First-principles data

Calculations on a S_Mo⁰ center (next to 3 S and 3 Se) in ordered MoS₀.₅Se₁.₅ (P3m1, #156) (under -1% of biaxial strain in the (0001) plane, 24-atom cell, from the pure elements) with PBE+D3(BJ) yield a formation energy of 5.63 eV. Calculations on CoMgF₄ (Cmmm, #65) with CHGNet 0.3.0 (machine-learned potential) yield a min. optical phonon freq. at Γ (imag. as negative) of 70.95 cm^-1.